| compound | space group | functional | remark | result |
|---|---|---|---|---|
| I4/m Hf5Te4(100) on Fd-3m C(111), fit 4 | - | r2SCAN+rVV10 | - | shortest nearest-neighbor distance across the interface 2.09 angstrom |
| trigonal ZrS₂(0001)/cubic AlP(110) heterojunction | - | r2SCAN+rVV10 with HSE06 band edges | - | valence band offset (ZrS₂ relative to AlP) -0.462 eV; conduction band offset (ZrS₂ relative to AlP) -1.06 eV |
| In0.375Ga0.625As0.4375Sb0.5625/In0.1875Al0.8125As0.1875Sb0.8125 on InAs(001) | - | HSE06 + SOC | - | conduction band offset (In₀.₁₈₇₅Al₀.₈₁₂₅As₀.₁₈₇₅Sb₀.₈₁₂₅ relative to In₀.₃₇₅Ga₀.₆₂₅As₀.₄₃₇₅Sb₀.₅₆₂₅) 0.901 eV; valence band offset (In₀.₃₇₅Ga₀.₆₂₅As₀.₄₃₇₅Sb₀.₅₆₂₅ relative to In₀.₁₈₇₅Al₀.₈₁₂₅As₀.₁₈₇₅Sb₀.₈₁₂₅) 0.200 eV; calculated band gap Eg of In₀.₃₇₅Ga₀.₆₂₅As₀.₄₃₇₅Sb₀.₅₆₂₅ 0.323 eV; calculated band gap Eg of In₀.₁₈₇₅Al₀.₈₁₂₅As₀.₁₈₇₅Sb₀.₈₁₂₅ 1.42 eV |
| NdPtAl₂ | No. 63 | DFT (r2SCAN) | - | ΔEf -1.03 eV atom⁻¹ |
| InAs/In0.25Al0.625Ga0.125As0.3125Sb0.6875 on InP(001) | - | HSE06 + SOC | - | conduction band offset (In₀.₂₅Al₀.₆₂₅Ga₀.₁₂₅As₀.₃₁₂₅Sb₀.₆₈₇₅ relative to InAs) 1.15 eV; valence band offset (InAs relative to In₀.₂₅Al₀.₆₂₅Ga₀.₁₂₅As₀.₃₁₂₅Sb₀.₆₈₇₅) -0.281 eV; calculated band gap Eg of InAs 0.319 eV; calculated band gap Eg of In₀.₂₅Al₀.₆₂₅Ga₀.₁₂₅As₀.₃₁₂₅Sb₀.₆₈₇₅ 1.19 eV |
| Fm-3m CaS(100) on Pnma YCuS2(100) | - | r2SCAN+rVV10 with HSE06 band edges | - | valence band offset (CaS relative to YCuS₂) -0.747 eV; conduction band offset (CaS relative to YCuS₂) -0.00323 eV |
| pyrite CuS₂(100)/tetragonal Ba₂OTe(001) Schottky contact | - | r2SCAN+rVV10 with HSE06 band edges | this method failed a lab check: a barrier's change between two metals on one substrate | n-type Schottky barrier 2.11 eV; p-type Schottky barrier 0.306 eV |
| ZnIn₅Zr₂O₁₂ | No. 146 | DFT (r2SCAN) | - | volume per atom 12.7 A^3/atom |
| BaSnO₃/PbTiO₃ heterojunction grown on PrScO₃(001) | - | a dielectric-dependent hybrid + SOC | - | valence band offset (BaSnO₃ relative to PbTiO₃) -1.65 eV; calculated band gap Eg of BaSnO₃ 3.55 eV; calculated band gap Eg of PbTiO₃ 2.30 eV |
| R-3m PdCoO2(01-12) on P63/mmc Ti2InN(10-10) | - | r2SCAN+rVV10 | - | ideal work of separation (W_sep) 1.65 J m⁻²; shortest nearest-neighbor distance across the interface 1.97 angstrom; junction contact potential 1.01 eV |
| P-6m2 WC(10-10) on Pm-3n Nb3Pt(110) | - | r2SCAN+rVV10 | - | ideal work of separation (W_sep) 5.48 J m⁻²; shortest nearest-neighbor distance across the interface 2.06 angstrom; junction contact potential 1.31 eV |
| Fm-3m MgO(100) on Pnnm OsSb2(101) | - | r2SCAN+rVV10 | - | ideal work of separation (W_sep) 0.741 J m⁻²; shortest nearest-neighbor distance across the interface 2.36 angstrom; interface dipole -1.81 eV |
| Er₂Ir₆B | No. 225 | DFT (PBEsol) | 4f moments left out | net magnetic moment μ 0.00 Bohr magnetons per atom |
| C2/m NbAs2(20-1) on Fm-3m LiH(100) | - | r2SCAN+rVV10 with HSE06 band edges | this method failed a lab check: a barrier's change between two metals on one substrate | n-type Schottky barrier 2.96 eV; p-type Schottky barrier 1.01 eV |
| β-DyH₂(111)/hexagonal BN(0001) | - | r2SCAN+rVV10 | - | shortest nearest-neighbor distance across the interface 3.02 angstrom; interface dipole 0.470 eV |
| β-Al₀.₂₅In₀.₂₅Ga₁.₅O₃/β-Al₀.₅In₀.₂₅Ga₁.₂₅O₃ heterojunction grown on β-Al₀.₂₅In₀.₂₅Ga₁.₅O₃(010) | - | a dielectric-dependent hybrid + SOC | - | conduction band offset (β-Al₀.₅In₀.₂₅Ga₁.₂₅O₃ relative to β-Al₀.₂₅In₀.₂₅Ga₁.₅O₃) 0.232 eV; calculated band gap Eg of β-Al₀.₂₅In₀.₂₅Ga₁.₅O₃ 4.94 eV; calculated band gap Eg of β-Al₀.₅In₀.₂₅Ga₁.₂₅O₃ 5.11 eV |